Calculated properties

ordered In0.5Al0.5MoO4 (P-3m1, #164) by SevenNet-l3i5 (machine-learned potential) → volume 17.5 Å³/atom
GaBP2 (R3m, #160) by rev-vdW-DF2 → volume 15.9 Å³/atom